DFT-PBE predicts that Sc₂TaNbO₈ (C2, No. 5) has an average volume per atom of 11.3 Å³ per atom.
DFT-PBE predicts that ordered LiI₀.₇₅Cl₀.₂₅ (Pm3̄m, No. 221) has a mean high-frequency relative permittivity of 3.803, a n_avg (long-wavelength limit, mean over directions) of 1.950 and a signed birefringence (nε − nω) of 0.000.